Computed values

At the r²SCAN + SOC level, p-type transport in Lu$_3$AlO$_6$ (lutetium aluminum oxide) (space group R-3, rhombohedral) (remark: The holes are so heavy that they may hop rather than move in bands, which the calculation assumes) shows a highest power factor over relaxation time (300 K) of 9.1 ×10¹⁰ W/(m K² s), a highest power factor over relaxation time (600 K) of 10 ×10¹⁰ W/(m K² s) and a highest power factor over relaxation time (900 K) of 10 ×10¹⁰ W/(m K² s).
At the r²SCAN level, Zr$_3$O (zirconium oxide) (space group R32, rhombohedral) (for T = 300 K) shows a median free path (heat carriers) of 44 nm, a median speed (heat carriers) of 2.9 km/s and a median lifetime (heat carriers) of 17 ps.